Simulation summary

r2SCAN gives Y3Co2Si7 (Amm2, #38) an average interband contribution to Im(ε) in the 800–2500 nm range of 29. r2SCAN predicts that Hf2Ni2Sn (Cmmm, #65) has an average interband contribution to Im(ε) in the 800–2500 nm range of 29. r2SCAN gives ZrZnGe (I4/mmm, #139) an average interband contribution to Im(ε) in the 800–2500 nm range of 24. r2SCAN gives HfZr2Au6 (C2/m, #12) an average interband contribution to Im(ε) in the 800–2500 nm range of 28. r2SCAN predicts that Ti3MoZn2 (P4/mmm) has an average interband contribution to Im(ε) in the 800–2500 nm range of 30. r2SCAN gives Zr6RhSb2 (P-62m, #189) an average interband contribution to Im(ε) in the 800–2500 nm range of 35. r2SCAN gives Er2CoSi2 (C2/m, #12) an average interband contribution to Im(ε) in the 800–2500 nm range of 28. r2SCAN gives Sc3Zn2 (P4/mmm, #123) an average interband contribution to Im(ε) in the 800–2500 nm range of 21.